At the r2SCAN meta-GGA level, HfZn2Sn in P4/mmm shows a shortest Hf–Zn bond length of 2.93 Å and a shortest Zn–Sn bond length of 2.93 Å. At the r2SCAN+rVV10 level, In3Sb in Pmmm shows a spectral reflectance R(λ) at 450 nm of 83 %, a spectral reflectance R(λ) at 550 nm of 84 %, a spectral reflectance R(λ) at 633 nm of 84 % and a spectral reflectance R(λ) at 650 nm of 84 %. At the r2SCAN+rVV10 level, CsPrS2 in R-3m shows a mean Bader effective charge QB of Cs of 0.79 e, a mean Bader effective charge QB of Pr of 1.97 e and a mean Bader effective charge QB of S of -1.38 e. At the r2SCAN meta-GGA level, Hf2Rh2Sn in P4/mbm shows a plasma frequency ωp of 3.21 eV, a √⟨v_F²⟩ of 5.43 ×10⁵ m/s, a ρ0λ product of 28.1 ×10⁻¹⁶ Ω m², a minimum plasma frequency of 2.67 eV, a plasma frequency along the direction where it is highest of 4.08 eV and an electrical resistivity times electron mean free path (ρ·λ) for transport along the best axis of 19.1 ×10⁻¹⁶ Ω m². According to r2SCAN meta-GGA, In2TiO5 (indium titanate) in Cmcm has an elastic tensor component C44 of 60.7 GPa, an elastic tensor component C55 of 72.9 GPa and an elastic tensor component C66 of 26.4 GPa. According to HSE06 hybrid DFT, NaLiSe in Pnma has a calculated smallest direct band-gap energy Eg,dir of 3.49 eV and a calculated band-gap energy (incl. SOC) of 3.40 eV. According to r2SCAN meta-GGA, TiVWCr in F-43m has a mean Bader atomic volume of titanium of 10.2 Å³, a mean Bader atomic volume of vanadium of 11.8 Å³, a mean Bader atomic volume of tungsten of 21.7 Å³ and a mean Bader atomic volume of chromium of 13.6 Å³. At the r2SCAN meta-GGA level, SrLa2Pt in R3m shows an ε″ (interband, 3 eV) of 4.7 and an ε″ (interband, 5 eV) of 5.1. According to r2SCAN+rVV10, Zr2VTe6 in C2/m has an electronic density of states N(EF) with SO coupling of 0.31 per eV per atom. According to r2SCAN+rVV10, C3H5CuIN3S in P21/c has an E above hull of 214 meV/atom, a cohesive energy per atom of 4.22 eV per atom, a volumetric mass density of 2.77 g/cm^3 and a heat of formation with spin-orbit effects included of -0.084 eV per atom. At the r2SCAN+rVV10 level, La2Y2S3 in C2/m shows an elastic tensor component C44 of 39.4 GPa, an elastic tensor component C55 of 36.4 GPa, an elastic tensor component C66 of 63.0 GPa, an elastic tensor component C15 of 9.0 GPa, an elastic tensor component C25 of -7.5 GPa and an elastic tensor component C35 of 15.3 GPa. At the r2SCAN meta-GGA level, Mg3Pd3Ga2 in Cmcm shows a formation enthalpy of -0.58 eV per atom. According to r2SCAN meta-GGA, SrRhIrB2 in I-4m2 has a PDOS(EF) of strontium 4d orbitals per eV per atom of Sr of 0.10, a PDOS(EF) of rhodium 4d orbitals per eV per atom of Rh of 0.086, a PDOS(EF) of iridium 5d orbitals per eV per atom of Ir of 0.081 and a PDOS(EF) of boron 2p orbitals per eV per atom of B of 0.088. According to r2SCAN meta-GGA, ordered Hg0.5Zn0.5S in R3m has an E(VB) − E(VB−1) of 0.00 eV. According to r2SCAN+rVV10, K3PbNp3S8 in R-3m has a magnetic moment of 0.67 Bohr magnetons per atom. According to r2SCAN meta-GGA, Zr3CoSi3 in C2/m has an electric field gradient (EFG) Vzz at cobalt nuclei of 4.98 ×10²¹ V/m², a cobalt electric field gradient (EFG) asymmetry parameter of 0.32, a Co quadrupolar coupling constant CQ (absolute value) of 50.6 MHz and a highest nuclear quadrupole resonance frequency of cobalt of 10.7 MHz. At the r2SCAN meta-GGA level, Rb4RhO4 in I4/m shows an electron DOS effective mass of 23 mₑ, an effective density of states for electrons at T = 300 K of 2.7e+21 cm^-3, an energy of the next same-spin conduction band above the lowest conduction band of 0.00 eV, a hole mass of 46 mₑ, a mh* (DOS) of 17 mₑ and an effective DOS Nv (T = 300 K) of 1.7e+21 cm^-3. At the r2SCAN+U level, LiCuPtO4 in Imma shows a calculated band gap in the semiconducting spin channel of 1.50 eV. According to r2SCAN meta-GGA, NiPtAl2 in P4/mmm has a per-atom electron population of the occupied Ni(3d) states of 9.0, a mean energy of the filled nickel 3d states measured from the Fermi level of -2.36 eV, a per-atom electron population of the occupied Pt(5d) states of 9.1, a mean energy of the filled platinum 5d states measured from the Fermi level of -4.52 eV, a per-atom electron population of the occupied Al(3p) states of 2.3 and a mean energy of the filled aluminum 3p states measured from the Fermi level of -4.95 eV. According to HSE06 hybrid DFT, ZnIn2Te3Se in P1 has a calculated Eg of 1.65 eV. According to r2SCAN meta-GGA, CaMg2Au4In in R-3m has an electronic density of states N(EF) with SO coupling of 0.33 per eV per atom. According to r2SCAN meta-GGA, TaNb2AlB8 in P6/mmm has a formation enthalpy of -0.56 eV per atom. According to r2SCAN meta-GGA, Sr2AgGa4Al3 in P-4m2 has a small-sphere absorption in water over the 400–700 nm range of 12 μm²/μm³ and a small-sphere absorption in water over the 700–1350 nm range of 5.9 μm²/μm³. According to r2SCAN meta-GGA, YZr3 in Cmcm has a ρ × λ (worst axis) of 37.5 ×10⁻¹⁶ Ω m². According to r2SCAN+rVV10 shifted to the HSE06 gap, C14H18N4O4S2 in P-1 has a calculated onset energy in excess of the band gap Eg of 0.07 eV, a photon energy at which the direct absorption coefficient reaches 10 μm⁻¹ of 3.28 eV, an α_direct at λ = 589 nm of 0.00 per μm and an ideal solar cell efficiency η (thickness L = 0.5 μm, direct absorption) of 2.1 %. According to r2SCAN+rVV10, Ag2Te2S in C2/m has a per-atom electron population of the occupied Ag(4d) states of 9.8, a mean energy of the filled silver 4d states measured from the Fermi level of -4.40 eV, a per-atom electron population of the occupied Te(5s) states of 1.9, a mean energy of the filled tellurium 5s states measured from the Fermi level of -11.48 eV, a per-atom electron population of the occupied Te(5p) states of 4.2 and a mean energy of the filled tellurium 5p states measured from the Fermi level of -3.19 eV. At the r2SCAN meta-GGA level, Na3Be2F8 in R-3m shows a magnetic moment of 0.08 Bohr magnetons per atom. According to r2SCAN+rVV10, F (elemental fluorine) in Cmce has a hole effective mass along a of 8.5 mₑ, a b-axis hole mass mh,b of 12 mₑ and a mh* along c of 47 mₑ. According to r2SCAN meta-GGA, TiAg3 in P4/nmm has a small-sphere absorption in water over the 400–700 nm range of 22 μm²/μm³ and a small-sphere absorption in water over the 700–1350 nm range of 3.9 μm²/μm³. At the r2SCAN meta-GGA level, MnPdAl2 in P4/mmm shows a D(EF) of 0.41 per eV per atom. At the r2SCAN meta-GGA level, Ca2Mg2Pd15 in R-3m shows an average volume per atom of 17.1 Å^3/atom. According to r2SCAN meta-GGA, LaCuH4 in P21/m has a total solar absorptance of an opaque surface of 62 %, a VLT (10 nm film) of 42 %, a width of the energy range where the principal components of Re ε differ in sign of 0.00 eV and an interband ε2 averaged over 800–2500 nm of 9.5.